Simulation summary

PBEsol on r²SCAN+rVV10 geometries gives a freestanding Hf0.5Zr0.5O2 membrane with (-111) faces and 6 cation layers, derived from the monoclinic P21/c polymorph (Hf and Zr in alternate planes, bare, doped with 1 Ta for Hf and 1 N for O per 44 Å² cell, dopants in the outermost cation layer) (remark: not checked against measurements) a Ta incorporation energy (source: monoclinic TaON, sink: monoclinic HfO2) of 0.065 eV per Ta and a change in vacuum-level discontinuity on dopant incorporation (surface near the dopants minus remote surface) of -0.23 eV.